DFT results

According to GGA-PBEsol, bismuth cluster (n = 3) on a bare theta-phase TaN(0001) substrate with an tantalum-terminated surface (lowest-energy flat-lying configuration) has a smallest Bi-Bi separation within the cluster of 3.38 Å, a shortest interatomic distance to Ta in the surface of 2.87 Å, a net Bader charge of the cluster of -0.88 e, a net Hirshfeld spin moment of the cluster of 0.0 μ_B and a cluster adhesion energy referenced to the unrelaxed gas-phase cluster in its supported shape (positive means bound) of 11.65 eV.

According to RPBE//rev-vdW-DF2, the reaction Pt(acac)* → Pt(CH3C(O)CHC(CH2)O)* + H* on Si-terminated PtSi(011) (axes b < a < c) (acac: acetylacetonate) (remark: this method puts whole depositions too far uphill) has a ΔE_rxn (species adsorbed separately) of -0.07 eV.

According to harmonic transition-state theory on rev-vdW-DF2, AlH(CH3)2Cl* + Ti(CH3)Cl2* -> Ti(CH3)2Cl2* + AlH(CH3)Cl* on Al-terminated Al3Ti (110) (remark: this method missed its lab check on barriers) has a common logarithm of the rate constant of the forward reaction in s⁻¹ per site, at 200 °C and unit coverages of 6.8, a common logarithm of the rate constant of the forward reaction in s⁻¹ per site, at 300 °C and unit coverages of 7.7, a common logarithm of the rate constant of the forward reaction in s⁻¹ per site, at 400 °C and unit coverages of 8.4 and a 300 °C reverse rate constant per site at unit coverages, log10(k/s⁻¹) of 5.0.

According to detailed balance with unit sticking on r2SCAN+rVV10//rev-vdW-DF2, W(110) with adsorbed CH3Cl (remark: the same calculation in rev-vdW-DF2 missed its lab check on binding energies) has a log10 of the desorption rate constant in s⁻¹ at 200 °C of 7.5, a log10 of the desorption rate constant in s⁻¹ at 300 °C of 8.7 and a log10 of the desorption rate constant in s⁻¹ at 400 °C of 9.6.

At the LDA level, a 3-layer stack of GaSe in AbbA CaaC AccA stacking (stacking written from the bottom layer up, anion sites capitalized) (remark: not checked against measurements; the LDA lacks long-range dispersion) shows an interlayer binding energy per unit area per interface of 8.85 meV/Å^2.

According to RPBE, the twin boundary on (31-43) in hcp Ru (remark: not checked against measurements) has a separation work of 3.96 J m⁻².

According to PBEsol ΔSCF on HSE06 geometries, an O atom (bonded to 3 Al at 1.80 to 2.04 Å and 1 In at 2.15 Å; 4.6 Å from the defect's centre; 1.4 Å into the amorphous Al2O3 from the interface) at an O vacancy (charge +2; 4.5 Å into the amorphous Al2O3 from the interface) in a stack of Al2O3 on the cation-terminated (001) face of In0.5Ga0.5As (remark: atoms' shifts narrowly missed their lab check; one small model of the interface; the alloy is an ordered stand-in) has an O 1s chemical shift from the average binding energy in the bulk-like region of the amorphous Al2O3 in the absence of the defect of 0.67 eV, an initial-state contribution to the O 1s core-level shift relative to the mean line position inside defect-free amorphous Al2O3 of 1.52 eV and an O 1s final-state shift, referenced to the mean peak position in the interior of the pristine amorphous Al2O3 of -0.85 eV.

According to GGA-PBEsol, sulfur substituting for scandium at the Σ3 (112)[1-10] symmetric tilt grain boundary in L1_2 Al3Sc (one impurity atom per 1.64 nm²) (remark: not checked against measurements) has a lowest segregation energy, referenced to a substitutional site in bulk Al3Sc (negative values favour segregation) of -1.87 eV.